Simulation summary

Formula & Case & Method & Result \\
\hline
Mg-doped zincblende Al0.67Sc0.33N (18.8% cation substitution) with charge-compensating vacancies on 6.25% of the N sites & stress-free, one quasi-random Al23Sc16Mg9N45 cell & r2SCAN+rVV10 & effective coordination number (ECN) of N 3.7; mean bond length around N 1.963 Å \\
Zn/Ta co-doped zinc-blende AlN (16.7% Zn and 8.33% Ta, as fractions of cation sites) & stress-free, one quasi-random Al36Zn8Ta4N48 cell & r2SCAN+rVV10 & effective coordination number (ECN) of N 3.8; mean bond length around N 1.911 Å \\
rock salt GaN with Zn on 33.3% of the cation sites and Nb on 16.7% of the cation sites & stress-free, one quasi-random Ga24Zn16Nb8N48 cell & r2SCAN+rVV10 & effective coordination number (ECN) of N 5.5; mean bond length around N 2.127 Å \\
AlN:Zn,Mo (6.25 and 2.08 cat%, respectively), layered hexagonal structure with the layers fixed flat & stress-free, one quasi-random Al44Zn3MoN48 cell & r2SCAN+rVV10 & effective coordination number (ECN) of N 4.6; mean bond length around N 1.948 Å \\
layered hexagonal (held flat) Al0.67Sc0.33N with Be on 4.17% of the cation sites and O on 4.17% of the anion sites & stress-free, one quasi-random Al30Sc16Be2N46O2 cell & r2SCAN+rVV10 & effective coordination number (ECN) of N 4.5; mean bond length around N 1.999 Å; effective coordination number (ECN) of O 3.7; mean bond length around O 1.998 Å \\
wurtzite Ga0.75Sc0.25N with B on 2.08% of the cation sites & stress-free, one quasi-random Ga35Sc12BN48 cell & r2SCAN+rVV10 & effective coordination number (ECN) of N 3.8; mean bond length around N 1.960 Å \\
rock salt Ga0.75Sc0.25N with La on 2.08% of the cation sites & stress-free, one quasi-random Ga35Sc12LaN48 cell & r2SCAN+rVV10 & effective coordination number (ECN) of N 5.8; mean bond length around N 2.145 Å \\
zincblende Al0.83Sc0.17N with 8.33% Gd cation substitution & stress-free, one quasi-random Al36Sc8Gd4N48 cell & r2SCAN+rVV10 & effective coordination number (ECN) of N 3.7; mean bond length around N 1.938 Å \\
Ga0.75Sc0.25N in the NaCl (B1) structure containing 16.7% yttrium on the metal sites & stress-free, one quasi-random Ga28Sc12Y8N48 cell & r2SCAN+rVV10 & effective coordination number (ECN) of N 5.3; mean bond length around N 2.168 Å \\
wurtzite-phase AlN in which 25% of the cations are replaced by magnesium and 25% by zirconium, with the substituents filling neighboring basal cation layers one by one & stress-free, Al24Mg12Zr12N48 cell & r2SCAN+rVV10 & effective coordination number (ECN) of N 3.9; mean bond length around N 1.986 Å \\
rock-salt AlN co-doped with 4.17 at.% Zn and 4.17 at.% Si (cation basis) & stress-free, one quasi-random Al44Zn2Si2N48 cell & r2SCAN+rVV10 & effective coordination number (ECN) of N 5.9; mean bond length around N 2.016 Å \\
wurtzite AlN with Be on 4.17% of the cation sites and Zr on 4.17% of the cation sites & stress-free, one quasi-random Al44Be2Zr2N48 cell & r2SCAN+rVV10 & effective coordination number (ECN) of N 4.0; mean bond length around N 1.893 Å \\